Simulation summary

CaRhAuGa2 in P4/nmm, no. 129 by r²SCAN => average Bader charge of Ca 1.46 e, average Bader charge of Rh -1.15 e, average Bader charge of Au -0.89 e, average Bader charge of Ga 0.29 e
Sr2Rh2Cu15 in R-3m by r²SCAN => average Bader charge of Sr 1.34 e, average Bader charge of Rh -0.39 e, average Bader charge of Cu -0.13 e
CaLaPd6 in P-6m2 by r²SCAN => average Bader charge of Ca 1.35 e, average Bader charge of La 1.48 e, average Bader charge of Pd -0.47 e
Zr2CoAu in P4/mmm, no. 123 by r²SCAN => average Bader charge of Zr 1.39 e, average Bader charge of Co -1.31 e, average Bader charge of Au -1.47 e
Li3Nb6O11 in P-3m1, no. 164 by r²SCAN => average Bader charge of Li 0.91 e, average Bader charge of Nb 1.92 e, average Bader charge of O -1.29 e
YNi2B in P6222, no. 180 by r²SCAN => average Bader charge of Y 1.69 e, average Bader charge of Ni -0.54 e, average Bader charge of B -0.60 e
K4Pa3UN8 in R-3m, no. 166 by r²SCAN => average Bader charge of K 0.77 e, average Bader charge of Pa 2.51 e, average Bader charge of U 2.36 e, average Bader charge of N -1.62 e
V6WGe in Amm2, no. 38 by r²SCAN => average Bader charge of V 0.39 e, average Bader charge of W -1.14 e, average Bader charge of Ge -1.21 e
Sc4Sb3 in C2/m, no. 12 by r²SCAN => average Bader charge of Sc 1.39 e, average Bader charge of Sb -1.85 e
CaIrSb2 in P4/nmm, no. 129 by r²SCAN => average Bader charge of Ca 1.39 e, average Bader charge of Ir -0.89 e, average Bader charge of Sb -0.25 e
Tl2Cr2TeSe6 in C2/m, no. 12 by r2SCAN+rVV10 => average Bader charge of Tl 0.57 e, average Bader charge of Cr 1.26 e, average Bader charge of Te 0.93 e, average Bader charge of Se -0.77 e
gillespite II (BaFeSi4O10) by r2SCAN+U => average Bader charge of Ba 1.69 e, average Bader charge of Fe 1.47 e, average Bader charge of Si 3.35 e, average Bader charge of O -1.65 e
Sr2Pt6GeP in Pmmn by r²SCAN => average Bader charge of Sr 1.46 e, average Bader charge of Pt -0.58 e, average Bader charge of Ge 0.44 e, average Bader charge of P 0.12 e
K3Bi(PO4)2 in P21/m, no. 11 by r²SCAN => average Bader charge of K 0.87 e, average Bader charge of Bi 2.14 e, average Bader charge of P 3.85 e, average Bader charge of O -1.55 e
Sr3Ca3TiS8 in R-3m, no. 166 by r2SCAN+rVV10 => average Bader charge of Sr 1.51 e, average Bader charge of Ca 1.52 e, average Bader charge of Ti 1.94 e, average Bader charge of S -1.38 e
Ni3TiSb2(PO4)6 in R3, no. 146 by r2SCAN+U => average Bader charge of Ni 1.46 e, average Bader charge of Ti 2.50 e, average Bader charge of Sb 2.59 e, average Bader charge of P 3.89 e, average Bader charge of O -1.47 e
HfCoRuIn in F-43m by r²SCAN => average Bader charge of Hf 1.55 e, average Bader charge of Co -0.55 e, average Bader charge of Ru -1.25 e, average Bader charge of In 0.25 e
Ra2SbI in R-3m, no. 166 by r2SCAN+rVV10 => average Bader charge of Ra 1.38 e, average Bader charge of Sb -1.90 e, average Bader charge of I -0.86 e
ScInIrO6 in P-31c, no. 163 by r²SCAN => average Bader charge of Sc 2.11 e, average Bader charge of In 2.05 e, average Bader charge of Ir 2.27 e, average Bader charge of O -1.07 e
Ti5Sn2N3 in R-3m, no. 166 by r²SCAN => average Bader charge of Ti 1.51 e, average Bader charge of Sn -0.93 e, average Bader charge of N -1.90 e
Pt11Ga5 in P2/m by r²SCAN => average Bader charge of Pt -0.44 e, average Bader charge of Ga 0.96 e
La6CoRuIn2 in Fm-3m, no. 225 by r²SCAN => average Bader charge of La 1.07 e, average Bader charge of Co -1.29 e, average Bader charge of Ru -1.48 e, average Bader charge of In -1.83 e
CaLaPd2 in P4/mmm, no. 123 by r²SCAN => average Bader charge of Ca 1.35 e, average Bader charge of La 1.38 e, average Bader charge of Pd -1.37 e
HfTiO4 in I41md by r²SCAN => average Bader charge of Hf 2.74 e, average Bader charge of Ti 2.39 e, average Bader charge of O -1.28 e